Simulation summary

## C10H10N4O6Zn (P21/c)
r2SCAN+rVV10 results
V_zz at the Zn nucleus: -6.13 ×10²¹ V/m²
zinc electric field gradient (EFG) asymmetry parameter: 0.41
magnitude of the Zn quadrupole coupling constant: 18.1 MHz
highest Zn NQR frequency: 5.26 MHz

## Cu₂ZnSi (R-3m, No. 166)
r²SCAN results
V_zz at the Cu nucleus: 0.11 ×10²¹ V/m²
copper electric field gradient (EFG) asymmetry parameter: 0.00
magnitude of the Cu quadrupole coupling constant: 0.606 MHz
highest Cu NQR frequency: 0.303 MHz
V_zz at the Zn nucleus: -2.60 ×10²¹ V/m²
zinc electric field gradient (EFG) asymmetry parameter: 0.00